Simulation summary

1. (2×1)-reconstructed Si(100) surface with one Si–OH and one Si–H per dimer, all Si–OH on the same side of the row, F atom (bonded to Si of the surface; one of 3 alike) of reacted ClF3 (split into Cl (on Si) and 3 × F (on Si)), θ = 0.85 nm⁻²: r2SCAN+rVV10 (remark: other products may be lower) F(adsorbate)-Si(surface) bond distance 1.62 Å, perpendicular height above the outermost heavy atom of the adsorbate-free substrate -1.7 Å
2. low-cristobalite SiO2 (101) facet terminated by single silanols at 4.9/nm², F atom (bonded to Si of the surface) of reacted XeF2 (split into FHOXe (with OH from the slab, with no bond to the surface) and F (on Si)), θ = 0.61 nm⁻²: r2SCAN+rVV10 (remark: other products may be lower) F(adsorbate)-Si(surface) bond distance 1.58 Å, perpendicular height above the outermost heavy atom of the adsorbate-free substrate -0.3 Å